First-principles data

According to B3LYP, CdAg2SiTeS3 (Cm, #8) has a formation enthalpy of -0.50 eV/atom.
According to r2SCAN+rVV10, Ca2AsCl (R-3m, #166) has a formation enthalpy of -1.95 eV/atom.
According to DFT (r2SCAN), RbCu2TaSe4 (Ama2) has a formation enthalpy of -0.88 eV/atom.
At the PBE0 level, Pt2Dy2O7 pyrochlore shows a formation enthalpy of -2.14 eV/atom.